Calculated properties

amorphous In-Ga-Zn oxide (In:Ga:Zn = 4:2:3), Ga atom (bonded to 4 O; 3.75 Å from the defect) at an O vacancy holding one H (charge +1; as H on metal; the missing O was bonded to 2 In and 1 Ga; nearest metals Ga at 1.7 Å, In at 2.2 Å, In at 2.3 Å, Zn at 2.7 Å and Zn at 3.5 Å)
functional: LAK on r2SCAN geometries
remark: such values missed their lab check; a learned potential made the glass
quadrupole coupling C_Q of ⁷¹Ga: 16.1 MHz

bare (0001) face of ruthenium, reaction MoO2Cl2 → MoOCl2* + O* at a full inhibitor layer of 3-hexyne (bound by hexyne → C6H9* + ½ H2; 3.2 per nm²), less one molecule per cell,, 1.57 nm² cell, gas at 10 Pa
functional: transition-state theory on optB88-vdW//r2SCAN+rVV10
remark: not checked against measurements; from a constrained structure, not a true saddle; the product can fall back, so it assumes a further step that takes 1 s; with estimated vibrations
log10 of the net rate per site in s⁻¹, ignoring competing reactions (250 °C): -4.2
log10 of the net rate per site in s⁻¹, ignoring competing reactions (400 °C): -6.3
log10 of the net rate per site in s⁻¹, ignoring competing reactions (550 °C): -7.6

Ru atom inserted into amorphous Ni₅₀Ta₅₀, relaxed from the largest voids, mean over sites
functional: DFT (r2SCAN)
remark: this method missed its lab check; a learned potential made the glass; single hops understate the barrier to diffusion
barrier of the easiest single hop: 1.39 eV

Si in Fd3̄m, interstitial Cu at the Frank partial of interstitial type, Burgers vector 1/3⟨111⟩, line along ⟨110⟩, fault plane (111), core structure: 5/7 ring, with every atom fourfold, one defect per 15.4 Å of line
functional: HSE06 on r2SCAN geometries
remark: the same calculation in r2SCAN missed its lab check
binding energy to the dislocation (positive if they attract, charge +1): 0.49 eV
binding energy to the dislocation (positive if they attract, charge 0): 0.80 eV